Calculations on the band of the Mo-O stretch of O bonded to Mo (the higher in wavenumber of 2 such; one mode per cell) at the reacting site after the step O-SiMe3* + MoO2Cl2 → O-MoO2Cl* + SiMe3Cl (earlier: SiMe3(NMe2) binds at O-H and loses NMe2 as HNMe2) on (101) surface of α-cristobalite SiO2 with 4.9 Q³ silanols/nm² (lateral cell size 1.6 nm²) with GGA-PBEsol (remark: not checked against measurements; the product may have lower forms; rough, from few k-points) yield an infrared intensity (per cell, summed over both in-plane directions) of 30 km/mol.